Calculated properties

* CoP2 (space group #58): r²SCAN+rVV10 formation energy from the elements -0.5 eV atom⁻¹
* NiY3O6 (space group #14): r²SCAN+U formation energy from the elements -3.1 eV atom⁻¹
* Nb2HfO7 (space group #14): r²SCAN+rVV10 formation energy from the elements -3.2 eV atom⁻¹
* Hf2MnCaSe6 (space group #43): r2SCAN formation energy from the elements -1.5 eV atom⁻¹